DFT results

Within HSE06, a Ga atom occupying a Zn lattice site in monoclinic Zn2Sn2PSb3 (#5) (1 in 8) (remark: doubtful: it includes the strain energy of another functional's geometry) is found to have a substitution energy of 0.6 eV. Within r²SCAN+SOC, MgAgF4 (P21/c) is found to have an electronic density of states near the Fermi level (within about 0.4 eV) of 0.297 states/eV per atom. Within PBEsol, a (11-20) slab of rhombohedral SrRhF6 (#166) (3.6 Å film) is found to have a net magnetization of 0.1 μB/atom. Within PET-OMat-S (machine-learned potential), Mo6Ag (Fmmm) is found to have a V/N of 16 Å³ per atom. Within SevenNet-l3i5 (machine-learned potential), a Ga atom occupying a Sn lattice site (4-fold site) in rhombohedral Pt2AgSn4 (#166) (1 in 16) is found to have a substitution energy of -0.1 eV. Within PBEsol, an As atom occupying a Se lattice site (2-fold site) in a sheet of SbGaSe2Te (1 in 8) is found to have a mean dopant–neighbour distance over the 2 closest atoms of 2.462 Å. A Ga atom occupying a Zn lattice site in orthorhombic MgZnSn (#36) (1 in 8) was studied in GAM (remark: doubtful: it includes the strain energy of another functional's geometry), where its substitution energy equals -0.2 eV. An Au atom occupying an Ag lattice site (site 2 of 3) in trigonal Co5Ag3 (#156) (16.7% Au) was studied in PBEsol, where its electronic density of states near the Fermi level (within about 0.4 eV) equals 0.932 states/eV per atom, its spin polarisation near the Fermi level equals -64.93 %, its M_tot per cell equals 16.84 Bohr magnetons and its maximum local spin moment equals 1.774 Bohr magnetons. Br substituting for I in Fr2YInI6 (Fm-3m) (1 in 24) was studied in r2SCAN, where its substitution energy equals -0.5 eV. A (100) slab of tetragonal MoFePtNi (#119) (3.6 Å film) was studied in BEEF-vdW, where its workfunction equals 4.9 eV. Within PET-OMAD-S (machine-learned potential), Mg2Sc2Cu (I4/mmm) is found to have an elastic stiffness constant C44 of 47.84 GPa, a ν (Hill average) of 0.245, a longitudinal sound velocity vl (polycrystalline) of 5.465 km/s, a polycrystalline shear wave velocity of 3.175 km/s and a θD from elastic constants of 384.6 K. tetragonal IrIn2 (#140) was studied in GAM, where its electronic density of states near the Fermi level (within about 0.2 eV) equals 0.457 states/eV per atom.